## N on O's site near the interface of amorphous Al2O3 on β-Ga2O3(-201), 3.3 Å from interface 1 on the β-Ga2O3 side
HISS results
remark: one site in one model; includes a wider rearrangement of the stack; an unsure charge correction; the same calculation in HSE06 missed its lab check
ε(+5/+2) above the β-Ga2O3 valence band maximum: 1.46 eV